DFT results

α-cristobalite SiO<sub>2</sub>(101) surface with 4.9 single silanol groups/nm², reaction O-Al(NMe2)2* + H2O → O-Al(NMe2)(OH)* + HNMe2 (co-reactant's ligand exchange; following O-H* + Al(NMe2)3 → O-Al(NMe2)2* + HNMe2; the grafted Al is bonded to one O and one OH of the surface), 1.63 nm² cell by RPBE//r²SCAN+rVV10 (remark: r2SCAN+rVV10 missed its lab check on barriers; a barrierless path may exist) => activation barrier (from the adsorbed state) 0.03 eV, transition-state energy (relative to the separated reactants) -0.39 eV, reverse barrier (from the adsorbed products) 1.22 eV